Computed values

bare Cu(111), reaction thiophene → C4H4S* (with its ring open), 0.88 nm² cell by RPBE//r2SCAN+rVV10 (remark: r2SCAN+rVV10 missed its lab check on barriers) → activation barrier (from the adsorbed state) 1.22 eV, transition-state energy (relative to the separated reactants) 1.74 eV
(0001)-oriented wurtzite-phase ZnO, surface-hydroxylated to 5.6 bridging OH groups/nm², C atom (in C4H10Ga; bonded to 2 H, C and Ga; one of 2 alike) of the adsorbed product of the step O-H* + GaEt3 → O-GaEt2* + C2H6, surface coverage 0.92 nm⁻² by PBEsol ΔSCF on r2SCAN+rVV10 geometries (remark: not checked against measurements; the slab has an unscreened polarization field; the product may have lower forms) → core-level C 1s binding-energy shift (relative to C bonded to 2 H, C and Ga in gaseous GaEt3) -2.45 eV
NH₃⁺ formation by elimination of neutral InH₂ from gas-phase InH₂(NH₃)⁺ by ωB97M-V//ωB97X-D3(BJ) (remark: not checked against measurements) → dissociation energy at 0 K 5.11 eV
amorphous MoO3 with 4.1 OH per nm² (a model of molybdenum's native oxide), reaction hexyne → C6H9* + H* (by C-H scission; hexyne = 3-hexyne), 1.46 nm² cell by r2SCAN+rVV10 (remark: one patch of a glass that a learned potential made; other bonds change too) → length of the new H-O bond in the product 1.01 Å, length of the new C-O bond in the product 1.47 Å